Calculated properties

the reaction Rh(C2H4)2(acac)* → Rh(CH3C(O)CHC(CH2)O)(C2H4)2* + H* on Rh(111) precovered with 6.4 CH3 per nm², 1.57 nm² cell, acac: acetylacetonate; optB88-vdW//rev-vdW-DF2 (remark: the same calculation in rev-vdW-DF2 missed its lab check on clean surfaces' barriers; the barrier may be too high, as the path starts above the reactants' lowest state; it binds differently on the clean surface); ΔΔE_TS (covered − clean, each vs. gas phase) 1.78 eV
reaction TiCl₄* → TiCl₃* + Cl* on Al-terminated Al₃Ti(110) precovered with 3.6 CH₃CH(CH₂)CH₃ per nm², A = 1.4 nm²; optB88-vdW//rev-vdW-DF2 (remark: the same calculation in rev-vdW-DF2 missed its lab check on clean surfaces' barriers; the layer rearranges into a higher form than its reference, and a lower one may exist; getting through the layer probably has a higher barrier; it binds differently on the clean surface); ΔΔE_TS (covered − clean, each vs. gas phase) 2.09 eV
the reaction Ir(C2H4)2(Cp)* → Ir(C2H4)2* + (Cp)* on Ir(111) precovered with 5.0 O per nm², 1.61 nm² cell; optB88-vdW//rev-vdW-DF2 (remark: the same calculation in rev-vdW-DF2 missed its lab check on clean surfaces' barriers; the clean surface's value is doubtful; the saddle is mainly another motion than the bond's breaking); ΔΔE_TS (covered − clean, each vs. gas phase) 0.39 eV
dissociation step *HCOOH → *HCO + *OH on O/Mo(110) with 10.7 O atoms per nm² already on the surface, A = 1.12 nm²; rev-vdW-DF2 (remark: this method missed its lab check on clean surfaces' barriers; the layer has a lower arrangement that the search missed; the barrier may be far too high, as the path may not begin at the reactant's lowest pose; counts from the reactant's rearranged layer; the top may be too high, as its layer is in a higher form than the reactant's); ΔΔE_TS (covered − clean, each vs. gas phase) 0.78 eV
the reaction AlH(CH3)2* → AlH(CH3)* + CH3* on Al-terminated Al3Ta(110) precovered with 7.2 Br per nm², 1.4 nm² cell; RPBE//rev-vdW-DF2 (remark: the layer has a lower arrangement that the search missed; the surface itself rearranges; counts from the reactant's rearranged layer; the top may be too high, as its layer is in a higher form than the reactant's; may include a further rebuilding of the surface; it binds differently on the clean surface); ΔΔE_TS (covered − clean, each vs. gas phase) 1.21 eV
the reaction RuF5* + B* → RuF4* + BF* on Ru(0001) precovered with 23.6 B per nm², 1.02 nm² cell; optB88-vdW//rev-vdW-DF2 (remark: the same calculation in rev-vdW-DF2 missed its lab check on clean surfaces' barriers; the layer has a lower arrangement that the search missed; the surface itself rearranges; the search may have missed a lower arrangement of the layer; only an estimate, as no saddle converged); ΔΔE_TS (covered − clean, each vs. gas phase) -1.15 eV
the reaction CO2* → CO* + O* on Si-terminated Mo3Si(110) precovered with 17.0 O per nm², 1.35 nm² cell; optB88-vdW//rev-vdW-DF2 (remark: the same calculation in rev-vdW-DF2 missed its lab check on clean surfaces' barriers; the layer has a lower arrangement that the search missed; the surface itself rearranges; counts from the reactant's rearranged layer; the top may be too high, as its layer is in a higher form than the reactant's; the search may have missed a lower arrangement of the layer; may include a further rebuilding of the surface; it binds differently on the clean surface); ΔΔE_TS (covered − clean, each vs. gas phase) 1.41 eV
reaction Ni(iPr-amd)2* → Ni(CH3CH(CH3)NC(CH2)NCH(CH3)CH3)(iPr-amd)* + H* on Ni/Si-terminated NiSi(111) precovered with 3.9 CH3 per nm², 1.54 nm² cell, iPr-amd: N,N'-diisopropylacetamidinate; optB88-vdW//rev-vdW-DF2 (remark: the same calculation in rev-vdW-DF2 missed its lab check on clean surfaces' barriers; the surface itself rearranges; the layer rearranges into a higher form than its reference, and a lower one may exist; the clean surface was searched harder than the layer; it binds differently on the clean surface); ΔΔE_TS (covered − clean, each vs. gas phase) 2.70 eV
Ni(CH₂CHCH₂)₂* → Ni(CH₂CHCH₂)* + CH₂CHCH₂* on CH₃-precovered (6.4 nm⁻²) Al/Ni-terminated NiAl(110), A = 0.94 nm²; RPBE//rev-vdW-DF2 (remark: the barrier may be far too high, as the path may not begin at the reactant's lowest pose; the layer rearranges into a higher form than its reference, and a lower one may exist; it binds differently on the clean surface); ΔΔE_TS (covered − clean, each vs. gas phase) 2.24 eV
reaction AlCl3* → AlCl2* + Cl* on Al-terminated θ-CuAl2(001) precovered with 1.1 iPr-amd per nm², 1.83 nm² cell, iPr-amd: N,N'-diisopropylacetamidinate; r2SCAN+rVV10//rev-vdW-DF2 (remark: the same calculation in rev-vdW-DF2 missed its lab check on clean surfaces' barriers; the clean surface's cell may differ in width); ΔΔE_TS (covered − clean, each vs. gas phase) -0.20 eV
the reaction Si3H8* + F* → SiH3SiH2SiH2* + HF* on Si-terminated tetragonal WSi2(112) precovered with 14.5 F per nm², 1.24 nm² cell; RPBE//rev-vdW-DF2 (remark: the layer has a lower arrangement that the search missed; the surface itself rearranges; the layer rearranges into a lower form than its reference; may include a further rebuilding of the surface); ΔΔE_TS (covered − clean, each vs. gas phase) 1.99 eV
NbSi₂(101̄2) surface reaction SiI₂* → SiI* + I* (Si-terminated slab, 15.6 at./nm² of preadsorbed Si), A = 1.53 nm²; optB88-vdW//rev-vdW-DF2 (remark: the same calculation in rev-vdW-DF2 missed its lab check on clean surfaces' barriers; the layer has a lower arrangement that the search missed; the surface itself rearranges; the layer is metastable; the clean surface's value is doubtful); ΔΔE_TS (covered − clean, each vs. gas phase) -0.58 eV
the reaction TaBr5* → TaBr4* + Br* on Si-terminated TaSi2(10-12) precovered with 6.5 I per nm², 1.53 nm² cell; RPBE//rev-vdW-DF2 (remark: the surface itself rearranges; the layer rearranges into a higher form than its reference, and a lower one may exist; the search may have missed a lower arrangement of the layer; the clean surface was searched harder than the layer; only an estimate, as no saddle converged; it binds differently on the clean surface); ΔΔE_TS (covered − clean, each vs. gas phase) 2.21 eV
the reaction SiH3Cl* → SiH3* + Cl* on Si-terminated C54-TiSi2(111) precovered with 1.7 C6H6 per nm², 1.82 nm² cell; r2SCAN+rVV10//rev-vdW-DF2 (remark: the same calculation in rev-vdW-DF2 missed its lab check on clean surfaces' barriers; only an estimate, as no saddle converged; the clean surface's value is doubtful; the clean surface's cell may differ in width); ΔΔE_TS (covered − clean, each vs. gas phase) -0.27 eV
dissociation of adsorbed H₂ into 2 adsorbed H on Al/Co-terminated CoAl(110) precovered with Cl at 7.7 atoms/nm², A = 0.91 nm²; RPBE//rev-vdW-DF2 (remark: the program warned about an electronic state; the clean surface's value is doubtful; it binds differently on the clean surface); ΔΔE_TS (covered − clean, each vs. gas phase) 1.29 eV
reaction TiCpCl3* → Ti(cyclo[CCHCHCHCH])Cl3* + H* on Al-terminated γ-TiAl(110) precovered with 7.3 Cl per nm², A = 1.37 nm²; rev-vdW-DF2 (remark: this method missed its lab check on clean surfaces' barriers; the surface itself rearranges; counts from the reactant's rearranged layer; the top may be too high, as its layer is in a higher form than the reactant's; the search may have missed a lower arrangement of the layer; may include a further rebuilding of the surface; the layer is metastable); ΔΔE_TS (covered − clean, each vs. gas phase) 0.10 eV
reaction Ni(CH2CHCH2)(Cp)* → Ni(Cp)* + CH2CHCH2* on Ni-terminated δ-Ni2Si(100) (axes b < a < c) precovered with 5.7 CH3 per nm², A = 1.05 nm²; RPBE//rev-vdW-DF2 (remark: the layer rearranges into a higher form than its reference, and a lower one may exist; it binds differently on the clean surface; the clean surface's value is doubtful); ΔΔE_TS (covered − clean, each vs. gas phase) 3.89 eV
reaction SiH4* + Cl* → SiH3* + HCl* on Si-terminated MnP-type RhSi(011) (axes b < a < c) precovered with 8.8 Cl per nm², A = 1.58 nm²; optB88-vdW//rev-vdW-DF2 (remark: the same calculation in rev-vdW-DF2 missed its lab check on clean surfaces' barriers; DFT didn't follow the whole path; it binds differently on the clean surface); ΔΔE_TS (covered − clean, each vs. gas phase) 0.73 eV
reaction H2* → 2 H* on Co/Si-terminated CoSi(100) precovered with 13.7 Si per nm², A = 1.17 nm²; r2SCAN+rVV10//rev-vdW-DF2 (remark: the same calculation in rev-vdW-DF2 missed its lab check on clean surfaces' barriers; the slab's lower magnetic state isn't used; it binds differently on the clean surface); ΔΔE_TS (covered − clean, each vs. gas phase) 0.95 eV
reaction HCl* → Cl* + H* on Ru/Si-terminated CsCl-type RuSi(110) precovered with 6.2 P per nm², A = 0.97 nm²; r2SCAN+rVV10//rev-vdW-DF2 (remark: the same calculation in rev-vdW-DF2 missed its lab check on clean surfaces' barriers; it binds differently on the clean surface); ΔΔE_TS (covered − clean, each vs. gas phase) 0.25 eV
reaction Ru(acac)2(CO)2* → Ru(acac)2(CO)* + CO* on Al-terminated RuAl(100) precovered with 2.5 CH3 per nm², 1.61 nm² cell, acac: acetylacetonate; RPBE//rev-vdW-DF2 (remark: the clean surface was searched harder than the layer; it binds differently on the clean surface); ΔΔE_TS (covered − clean, each vs. gas phase) -0.91 eV